Calculations on CsRhO2 (C2/m, #12) with r2SCAN+rVV10 yield a volume of 22.7 Å³/atom.
Experiment gives La2Ti2O7 (monoclinic perovskite, P21) a band gap of 3.8 eV. With HSE, we obtain for orthorhombic La2Ti2O7 (Cmc21, #36) a theoretical band gap of 4.44 eV.
With r²SCAN, we obtain for Ta2H (P23, #195) a net moment of 0.00 μB/atom.
With GGA-PBE, we obtain for La3IO8 (R-3m) a net moment of 0.00 μB/atom.
With HSE, we obtain for KLuPo2 (P63/mmc, #194) a theoretical band gap of 1.75 eV.
With HSE, we obtain for FeVF6 (R-3, #148) an energy of formation of -3.03 eV/atom.
With r²SCAN, we obtain for MnRhSb (P4/nmm, #129) a theoretical band gap of 0.00 eV.
With r2SCAN+rVV10, we obtain for Sn3Ge2Br8 (P3m1, #156) a volume of 32.6 Å³/atom.